Ru (P63/mmc), dissolved Ni | PBEsol on r²SCAN geometries (remark: the same calculation in r2SCAN missed its lab check on differences between solutes) | activation energy for vacancy-mediated diffusion at equilibrium, referenced to the most stable site: 5.00 eV
otherwise bare amorphous Al$_2$O$_3$ slab carrying 14.4 adsorbed HCl per nm², reaction HCl(g) → HCl(surface, split or whole), 1.11 nm² supercell | HSE06//r²SCAN+rVV10 (remark: not checked against measurements; a rebuilt layer, which a real surface needn't reach; one patch of a glass that a learned potential made) | avg. reaction energy, zero to current coverage: -0.64 eV | interval-averaged reaction energy (coverage from 9.9/nm² to the current coverage): -0.08 eV
bare Si(001)-2×1 surface with one Ga atom occupying the closest equivalent top-layer position that has no bond to the site, reaction SiH2Cl2(g) → SiHCl2* + H* (dissociative adsorption) at the two atoms of one dimer (bare Si and bare Si), 2.36 nm² supercell | transition-state theory on r²SCAN+rVV10 (remark: this method missed its lab check on barriers) | log10 of the surface reaction rate constant in s⁻¹, starting from the adsorbed state, at 800 °C: 10.2 | log10 of the surface reaction rate constant in s⁻¹, starting from the adsorbed state, at 1000 °C: 10.4
monoclinic zirconium oxide, C at an interstitial site, charge +2, atom: Zr with 7 O at 2.03 to 2.28 Å and 1 C at 2.64 Å, 2.6 Å from the defect | DFT (r2SCAN) | ground-state q$_{Bader}$(Zr): 2.62 e | shift in the QTAIM atomic charge of Zr from its value in the defect-free crystal: -0.04 e
PtO$_2$* → PtO* + O* on Pt(111) | harmonic transition-state theory on rev-vdW-DF2 (remark: this method missed its lab check on barriers) | log10 of the forward rate coefficient in s⁻¹ at 200 °C: 1.4 | log10 of the forward rate coefficient in s⁻¹ at 300 °C: 3.5 | log10 of the forward rate coefficient in s⁻¹ at 400 °C: 4.9 | log10 of the site-normalized backward rate constant in s⁻¹ at unit coverages, 300 °C: 4.2 | log10 of the reactive sticking coefficient at 300 °C: 0.0
amorphous indium gallium zinc oxide with an atomic ratio of In:Ga:Zn = 4:1:1, In atom (with a share of the trapped electrons; neighbours O at 2.15, 2.21, 2.24 and 2.35 Å; nearest metal Ga at 2.71 Å; 4.44 Å from the defect) at an O vacancy holding one H (charge -1; as H on metal; the missing O was bonded to 2 In and 2 Ga; nearest metals Ga at 1.8 Å, Ga at 2.2 Å, In at 2.3 Å, In at 2.3 Å and Ga at 3.4 Å) | LAK ΔSCF on r²SCAN geometries (remark: not checked against measurements; a learned potential made the glass; the structure isn't a minimum in HSE06; it may ionize in a larger cell; metals trap two of the electrons, and in HSE06 such forms are almost never as stable as charge +1; without the cell's charged background, about 0.2 eV higher per unit of positive charge) | In 3d XPS binding energy shift vs. the mean over In atoms in the defect-free film: -0.24 eV
bare AlN(10-10), gain peak (mostly the antisymmetric deformation of CH3 bonded to N; the higher in wavenumber of 2 such) in the infrared difference spectrum (after less before, reacting groups only, field normal to the surface, 20 cm-1 line width) of the step SiMe3(NMe2) → SiMe3* + NMe2*, 0.9 nm² surface cell | r²SCAN+rVV10 (remark: not checked against measurements; the product may have lower forms) | IR intensity gain per cell, expressed as a single line of equal peak height: 3.2 km/mol
Na on B's site in free-standing monolayer h-BN | hybrid DFT (HSE06) (remark: not checked against measurements) | defect formation energy (DFE) at q = 0 vs. Na(bcc) and B(α): 7.61 eV